Computed values

formula & space group & system & functional & remark & calculated bandgap energy [eV] \\
\hline
monoclinic NiAgF$_4$ & P2$_1$/c & ↑↑ spin arrangement & HSE & - & 0.00 \\
monoclinic VBiSe$_4$ & C2/m & - & BEEF-vdW & - & 0.00 \\
PF3 & P63mc & at 4 GPa & HSE06+D3 & - & 7.50 \\
cubic SrGeBr$_6$ & Fm$\bar{3}$m & - & SCAN & - & 0.56 \\
Co4N & Pm-3m & +2.25% biaxial strain in the (001) plane, other dimensions held & GGA-PBEsol & - & 0.00 \\
monoclinic ordered GaSe$_{0.5}$S$_{0.5}$ & Cm & uniaxial [100] strain of -3% & GW (G0W0 from PBEsol) & doubtful: the step to a band edge, which was taken from another method's bands, may not hold here & 2.07 \\
tetragonal BiZnCs & P4/nmm & - & HSE & - & 0.00 \\
rhombohedral Pd$_3$IrY$_2$ & R$\bar{3}$m & under an applied pressure of 12 GPa & HISS & - & 0.00 \\
tetragonal Cu$_2$Mo & I4/mmm & - & HSE & - & 0.00 \\
monoclinic Ge$_2$BiSe$_3$ & C2/m & - & revTPSS & - & 0.25 \\
orthorhombic Pb$_2$AcNaS$_4$ & F222 & - & HSE & - & 1.70 \\
monoclinic PbAg$_2$S$_3$ & Cc & - & HSE & doubtful: the gap is so narrow that the bands may be crossed or inverted & 0.08 \\